Simulation summary

| formula | space group | case | functional | remark | result |
|---|---|---|---|---|---|
| FeLiSiO$_{4}$ | Pc | sodium atom occupying a lithium lattice site, 1 out of 4 | PBEsol | - | total spin moment per cell 20 μ_B; maximum local spin moment 3.712 μ_B |
| Y4Zr3O12 | P-1 | H substituting for O (site 1 of 6), 1 in 24 | PBEsol | - | total spin moment per cell 1 μ_B; maximum local spin moment 0.166 μ_B |
| Ca2HgBr6 | C2/m | neutral Br vacancy (next to 2 Ca and 1 Hg), 27-atom cell | rVV10 | doubtful | total spin moment per cell 0.500 μ_B; maximum local spin moment 0.154 μ_B |
| L12 SnPd$_{3}$ | - | gold atom occupying a tin lattice site, 12.5% Au-doped | r2SCAN | doubtful | total spin moment per cell 0.254 μ_B; maximum local spin moment 0.011 μ_B |
| tantalum vanadium nitride (Ta$_{3}$VN$_{4}$) | P-6m2 | neutral vanadium vacancy, calculated in a cell of 32 atoms | r2SCAN+SOC | doubtful: the moment doesn't fit the electron count, so bands are partly filled on this k-mesh | total spin moment per cell 1.635 μ_B; maximum local spin moment 0.635 μ_B; maximum absolute m$_{orb}$ over all atomic sites 0.036 μ_B |
| Mg3HgSe4 | P-43m | Sb substituting for Se, 1 in 16 | r2SCAN+rVV10 | - | total spin moment per cell 1 μ_B; maximum local spin moment 0.287 μ_B |
| cesium sodium iridium chloride (Cs$_{2}$NaIrCl$_{6}$) | P-3m1 | oxygen atom occupying a chlorine lattice site, 1 out of 18 | r2SCAN | - | total spin moment per cell 1 μ_B; maximum local spin moment 0.496 μ_B |
| CuAcTeO$_{6}$ | P312 | neutral actinium self-interstitial, calculated in a cell of 27 atoms | PBEsol | doubtful: two programs disagree under PBEsol | total spin moment per cell 3 μ_B |
| ordered Mg$_{0.5}$Cd$_{0.25}$Hg$_{0.25}$Se | I-42m | bismuth atom occupying a selenium lattice site, 1 out of 16 | PBEsol | doubtful | total spin moment per cell 0.333 μ_B; maximum local spin moment 0.100 μ_B |
| Mg$_{2}$K$_{2}$Si$_{2}$O$_{7}$ | P-31m | neutral silicon vacancy, calculated in a cell of 39 atoms | PBEsol+D3(BJ) | - | total spin moment per cell 4 μ_B; maximum local spin moment 0.957 μ_B |
| Al$_{4}$In$_{3}$As$_{4}$Sb$_{3}$ | Cm | neutral indium on the antimony site (site 1 of 3), calculated in a cell of 42 atoms | vdW-DF-cx | doubtful: the moment doesn't fit the electron count, so bands are partly filled on this k-mesh | total spin moment per cell 1.093 μ_B; maximum local spin moment 0.235 μ_B |
| magnesium indium aluminum oxide (Mg$_{3}$InAlO$_{6}$) | R3m | nitrogen atom occupying an oxygen lattice site (site 3 of 6), 1 out of 18 | mBJ | - | total spin moment per cell 1 μ_B; maximum local spin moment 0.596 μ_B |
| lead monoxide | P2$_{1}$2$_{1}$2$_{1}$ | indium atom occupying a lead lattice site (site 2 of 2), 1 out of 16 | PBEsol | - | total spin moment per cell 1 μ_B; maximum local spin moment 0.112 μ_B |
| Ca2AuN | No. 63 | Bi dopant on an Au site, 25% Bi substitution | r2SCAN | doubtful: the moment doesn't fit the electron count, so bands are partly filled on this k-mesh | total spin moment per cell 1.04 μ_B; maximum local spin moment 0.145 μ_B |
| Ni3In | P63/mmc | Cd substituting for In, 1 in 6 | MVS | doubtful | total spin moment per cell 6.29 μ_B |
| Ba2MgB2O6 | R-3m | Si substituting for B, 12.5% Si | AM05 | - | total spin moment per cell 1 μ_B; maximum local spin moment 0.064 μ_B |
| monoclinic zinc tungstate | - | rhenium atom occupying a zinc lattice site, 1 out of 4 | N12 | - | total spin moment per cell 0.999 μ_B; maximum local spin moment 0.816 μ_B |
| calcium silicofluoride | Fm-3m | neutral silicon vacancy, calculated in a cell of 32 atoms | TASK | - | total spin moment per cell 4 μ_B; maximum local spin moment 0.619 μ_B |
| Nb2Mn3Ir | P63/mmc | neutral Mn-on-Nb antisite, 36-atom cell | PBEsol | doubtful: the moment doesn't fit the electron count, so bands are partly filled on this k-mesh | total spin moment per cell 1.798 μ_B; maximum local spin moment 2.797 μ_B |
| La3VAlS7 | P63 | neutral Al-on-La antisite, 24-atom cell | r2SCAN+rVV10 | not the ground state | total spin moment per cell 6 μ_B; maximum local spin moment 2.425 μ_B |
| W2STe3 | P-3m1 | Nb substituting for W (next to 6 Te), 8.33% Nb | rVV10 | doubtful | total spin moment per cell 0.194 μ_B; maximum local spin moment 0.040 μ_B |
| As$_{5}$Te$_{7}$I | P1 | neutral iodine on the tellurium site (site 3 of 7), calculated in a cell of 26 atoms | r2SCAN+D3(BJ) | doubtful | total spin moment per cell 1 μ_B; maximum local spin moment 0.205 μ_B |
| ZrSnS2Se2 | P-3m1 | Sb substituting for Sn, 1 in 4 | B3LYP | doubtful | total spin moment per cell 0.500 μ_B; maximum local spin moment 0.092 μ_B |
| Cs2Pd2CoS4 | Fmmm | neutral Cs vacancy, 36-atom cell | r2SCAN | - | total spin moment per cell 5 μ_B; maximum local spin moment 1.435 μ_B |